First-principles data

## gas-phase reaction Hf(SiMe3)(OMe)3 → Hf(OMe)3 + SiMe3
a collision-limit estimate on r2SCAN-D4//PBE0-D3(BJ) results
remark: not checked against measurements
log10 k∞ (s⁻¹), upper bound, 200 °C: -6.2
log10 k∞ (s⁻¹), upper bound, 300 °C: -1.5
log10 k∞ (s⁻¹), upper bound, 400 °C: 1.8

## cyclo[C(CHCH)CHCHCHCHCH] adsorbed on Ru(10-15)
optB88-vdW//rev-vdW-DF2 results
remark: the same calculation in rev-vdW-DF2 missed its lab check
formation energy with CH₄(g) and H₂(g) as reference states: 5.72 eV

## isolated neutral Mg–Tc atom pair, lowest electronic state found, head-on collision, by centre-of-mass energy
scalar-relativistic PBE0 results
remark: not checked against measurements
minimum approach distance at an energy of 1000 eV: 0.502 Å
minimum approach distance at an energy of 3000 eV: 0.332 Å

## isolated neutral Li–Ag atom pair, lowest electronic state found, relative to the separate atoms
scalar-relativistic MP2 results
remark: not checked against measurements
interaction potential at an internuclear distance of 0.8 Å: 68.77 eV
interaction potential at an internuclear distance of 0.9 Å: 42.95 eV
interaction potential at an internuclear distance of 1 Å: 26.82 eV
interaction potential at an internuclear distance of 1.1 Å: 16.76 eV
interaction potential at an internuclear distance of 1.2 Å: 10.46 eV
interaction potential at an internuclear distance of 1.3 Å: 6.421 eV